According to PET-OMAD-S (machine-learned potential), InAl2NAs2 in #156 has a formation energy from the elements of -0.31 eV/atom. According to WC, PbSi2CGe2 in P3m1 has a formation energy from the elements of 0.41 eV/atom. At the r2SCAN+D3(BJ) level, ZnGaAlS2O2 in #5 shows a formation energy from the elements of -1.64 eV/atom. According to r2SCAN+rVV10, In4Pb3GeTe4 in Cm has a formation energy from the elements of -0.17 eV/atom. According to vdW-DF2, BeZn4S3Se2 in #160 has a formation energy from the elements of -0.88 eV/atom. At the DFT-PBEsol level, Ga3Al3As2Sb4 in #156 shows a formation energy from the elements of -0.14 eV/atom. According to DFT (LDA), ordered Sc0.5Al0.5N in #129 has a formation energy from the elements of -1.86 eV/atom. According to DFT (LDA), CdSb2 in #33 has a formation energy from the elements of 0.04 eV/atom.